Within HSE06 on r2SCAN geometries, a Ga atom (bonded to 4 O; 3.13 Å from the defect) at an O vacancy holding two H (charge +2; as one H on metal and a hydroxyl; the missing O was bonded to 3 Ga; nearest metals Ga at 1.8 Å, Ga at 2.3 Å, Ga at 2.7 Å, Ga at 3.0 Å and Ga at 3.0 Å) in a-In-Ga-O (cation ratio In:Ga = 1:2) (remark: such values missed their lab check; a learned potential made the glass) is found to have a quadrupole coupling C_Q of ⁷¹Ga of -15.4 MHz.

Within HSE06 on r2SCAN geometries, a Ga atom (bonded to 5 O; 3.98 Å from the defect) at interstitial H (charge +1; as a hydroxyl; nearest metals Ga at 2.4 Å, Zn at 2.5 Å, Ga at 3.0 Å, Ga at 3.1 Å and Ga at 3.2 Å) in amorphous Ga-Zn oxide (Ga:Zn = 5:1) (remark: such values missed their lab check; a learned potential made the glass) is found to have a quadrupole coupling C_Q of ⁷¹Ga of 12.2 MHz.

Within HSE06 on r2SCAN geometries, a Ga atom (bonded to 4 O; 3.45 Å from the defect) at an O vacancy holding one H (charge -1; as H on metal; the missing O was bonded to 3 Ga; nearest metals Ga at 1.8 Å, Ga at 1.8 Å, Ga at 2.6 Å, Ga at 3.4 Å and Ga at 3.5 Å) in a-In-Ga-O (cation ratio In:Ga = 1:5) (remark: such values missed their lab check; a learned potential made the glass; metals trap two of the electrons, and in HSE06 such forms are almost never as stable as charge +1; includes a lasting rearrangement of the glass) is found to have a quadrupole coupling C_Q of ⁷¹Ga of 29.7 MHz.

A Ga atom (bonded to 5 O; to 4 O without the defect; 2.54 Å from the defect) (the higher in coupling of 2 such) at interstitial H (charge -1; as a hydroxyl; nearest metals Ga at 2.4 Å, Zn at 2.4 Å, Ga at 2.5 Å, Ga at 2.5 Å and In at 2.8 Å) in amorphous In-Ga-Zn oxide (In:Ga:Zn = 1:4:1) was studied in DFT-r2SCAN (remark: such values missed their lab check; a learned potential made the glass; metals trap two of the electrons, and in HSE06 such forms are almost never as stable as charge +1), where its quadrupole coupling C_Q of ⁷¹Ga equals 25.9 MHz and its field-gradient asymmetry η equals 0.77.

A Ga atom (bonded to 4 O at 1.82 to 1.94 Å) in a-In-Ga-O (cation ratio In:Ga = 1:1) (quenched sample no. 8, free of defects) was studied in LAK on r2SCAN geometries (remark: such values missed their lab check; a learned potential made the glass), where its quadrupole coupling C_Q of ⁷¹Ga equals -15.3 MHz.

Within HSE06 on r2SCAN geometries, a Ga atom (bonded to 4 O; to 5 O without the defect; 2.63 Å from the defect) at an O vacancy (charge +2; the missing O was bonded to 2 Ga and 1 Zn; nearest metals Zn at 1.6 Å, Ga at 2.2 Å, Ga at 2.6 Å, Zn at 3.2 Å and Ga at 3.3 Å) in a-Ga-Zn-O (cation ratio Ga:Zn = 1:1) (remark: such values missed their lab check; a learned potential made the glass; includes a lasting rearrangement of the glass) is found to have a quadrupole coupling C_Q of ⁷¹Ga of 15.9 MHz.

A Ga atom (neighbours O at 1.86, 1.87, 1.89 and 2.18 Å; H at 1.72 Å; nearest metal Ga at 2.87 Å; 1.72 Å from the defect) at an O vacancy holding one H (charge -1; as H on metal; the missing O was bonded to 2 Ga and 1 Zn; nearest metals Ga at 1.8 Å, Ga at 1.9 Å, Ga at 3.1 Å, Ga at 3.1 Å and Zn at 3.3 Å) in amorphous Ga-Zn oxide (Ga:Zn = 2:1) was studied in LAK on r2SCAN geometries (remark: such values missed their lab check; a learned potential made the glass; metals trap two of the electrons), where its quadrupole coupling C_Q of ⁷¹Ga equals 13.4 MHz and its field-gradient asymmetry η equals 0.27.

Within LAK on r2SCAN geometries, a Ga atom (bonded to 4 O; 3.45 Å from the defect) at interstitial H (charge -1; as a hydroxyl; nearest metals Ga at 2.4 Å, Ga at 2.5 Å, In at 2.6 Å, Ga at 2.7 Å and In at 2.9 Å) in amorphous multicomponent oxide with In, Ga and Zn cations in a mole ratio of 2:3:1 (remark: such values missed their lab check; a learned potential made the glass; it may ionize in a larger cell; metals trap two of the electrons, and in HSE06 such forms are almost never as stable as charge +1) is found to have a quadrupole coupling C_Q of ⁷¹Ga of -10.3 MHz.

A Ga atom (neighbours O at 1.87, 1.91 and 1.92 Å; H at 1.55 Å; nearest metal In at 3.01 Å; 1.55 Å from the defect) at an O vacancy with one H 2.3 Å away (charge -1; as H on metal; the missing O was bonded to 1 In and 2 Ga; the metals nearest to the vacant site are Ga at 1.7 Å, In at 1.7 Å, Ga at 2.2 Å, Zn at 3.2 Å and In at 3.2 Å) in amorphous multicomponent oxide with In, Ga and Zn cations in a mole ratio of 2:1:1 was studied in LAK on r2SCAN geometries (remark: such values missed their lab check; a learned potential made the glass; it may ionize in a larger cell; metals trap two of the electrons, and in HSE06 such forms are almost never as stable as charge +1), where its quadrupole coupling C_Q of ⁷¹Ga equals -27.7 MHz and its field-gradient asymmetry η equals 0.53.

A Ga atom (with a share of the trapped electrons; neighbours O at 1.91, 1.93 and 1.95 Å; nearest metal Ga at 2.45 Å; 1.14 Å from the defect) at an O vacancy with one H 2.5 Å away (charge -1; as H on metal; the missing O was bonded to 3 Ga; the metals nearest to the vacant site are Ga at 1.1 Å, Ga at 1.6 Å, Ga at 2.5 Å, Ga at 3.1 Å and Ga at 3.4 Å) in amorphous-phase Ga2O3 was studied in HSE06 on r2SCAN geometries (remark: such values missed their lab check; a learned potential made the glass; metals trap two of the electrons), where its quadrupole coupling C_Q of ⁷¹Ga equals -16.4 MHz and its field-gradient asymmetry η equals 0.62.